DFT results

G0W0 with the Bethe-Salpeter equation (from r2SCAN) predicts that Na2Se2O7 [P-1] has an energy of the lowest direct exciton by G0W0 and the Bethe-Salpeter equation of 5.00 eV and a calculated binding energy of the exciton that the optical gap counts of 1.93 eV.

DFT (r2SCAN) predicts that the (001) surface plane of LuPb2 [I4/mmm, No. 139] (remark: on (001), N next to Lu, H to Lu and Pb) has a barrier to splitting adsorbed NH3 in r2SCAN of 1.70 eV, a barrier to splitting gaseous NH3 in r2SCAN of 1.50 eV and a transition-state energy for splitting NH3 in r2SCAN of 1.501 eV.

DFT (r2SCAN) predicts that the (110) surface plane of In2STe2 [Imm2, No. 44] has a surface energy of 0.33 J/m2.

DFT (r2SCAN) gives the (010) surface plane of Cu3Y2 [Cmcm, No. 63] an adsorption energy of whole CH4 in r2SCAN of -0.11 eV.

r2SCAN+rVV10 predicts that SeOF2 (seleninyl fluoride) [P21, No. 4] has a magnetic moment of 0.00 μB/atom.

DFT (r2SCAN) predicts that ScBO3 [C2/c] has an electronic permittivity by r2SCAN of 3.83.

r2SCAN+U gives Ca3Co16MnO32 [P1, No. 1] (remark: the magnetic order is undecided) a magnetic moment of 0.13 μB/atom.

hybrid DFT (HSE06) gives NdSbO4 (neodymium orthoantimonate) [P21/c, No. 14] (remark: 4f moments left out) a magnetic moment of 0.00 μB/atom.